gas-phase dissociative ionization e⁻ + InEtCl → InCl + C2H5⁺ + 2 e⁻
functional: PBE0-D3(BJ)//ωB97X-D3(BJ)
remark: not checked against measurements
thermochemical threshold Eth(0 K): 8.63 eV

gas-phase dissociative electron attachment e⁻ + RhCp(CO)(OH2) → RhCp(CO)⁻ + H2O
functional: B2GP-PLYP-D3(BJ)//ωB97X-D3(BJ)
remark: not checked against measurements
thermochemical threshold Eth(0 K): -0.85 eV

the gas-phase ion-pair formation e⁻ + ZrCl4(CO) → ZrCl3(CO)⁺ + Cl⁻ + e⁻
functional: r2SCAN-D4//ωB97X-D3(BJ)
remark: not checked against measurements
thermochemical threshold Eth(0 K): 8.18 eV

the gas-phase dissociative ionization e⁻ + RuHF2 → RuHF + F⁺ + 2 e⁻
functional: r2SCAN-D4//ωB97X-D3(BJ)
remark: not checked against measurements; a ground state's spin is unsure
thermochemical threshold Eth(0 K): 22.58 eV